DFT results

## ReCoB, (100) slab, thickness ≈ 8 Å, Au substituted for the outermost Co
r²SCAN results
average DOS within approximately ±0.2 eV of the Fermi level: 0.612 states/eV per atom

## ω-Ti, (10-10) slab, film thickness 10.6 Å
WC results
average DOS within approximately ±0.2 eV of the Fermi level: 1.323 states/eV per atom